Computed values

According to r2SCAN+rVV10, a (01-12) slab of Cu2VTe2 (copper vanadium telluride) (P-3m1, No. 164) has a surface energy per unit area of 0.5 J m⁻².
At the r2SCAN+rVV10 level, a (10-13) slab of WSbI (P6_3mc, No. 186) (remark: may be polar) shows a surface energy per unit area of 0.2 J m⁻².
According to r2SCAN, a (101) slab of BiKP2S6 (P2_1, No. 4) has a surface energy per unit area of 0.2 J m⁻².
According to r2SCAN, a (110) slab of ErHf3Ru4 intermetallic (Im-3m, No. 229) has a surface energy per unit area of 2.4 J m⁻².
At the r2SCAN+rVV10 level, the (101) surface of CsAu2Cd2 (I4/mmm) shows a surface energy per unit area of 0.6 J m⁻².
According to r2SCAN, a (210) slab of SnRhSbO6 (P4_2nm, No. 102) (remark: may be polar) has a surface energy per unit area of 1.7 J m⁻².
According to r2SCAN, a (103) slab of MnFe2CoAl4 intermetallic (P4/mmm, No. 123) has a surface energy per unit area of 1.9 J m⁻².
At the r2SCAN level, a (110) slab of Cu4Si5S8 (I-4, No. 82) shows a surface energy per unit area of 0.2 J m⁻².